[HSE06 hybrid DFT] Ti₂Pd₃ in Cmcm, #63: calculated band gap = 0.00 eV
[PBE0] tetragonal BaCu₂S₂, uniaxial strain ∥ [110]: +1.5%: calculated band gap = 1.61 eV [experiment: unstrained BaCu2S2 (phase not stated): band gap 2.3 eV]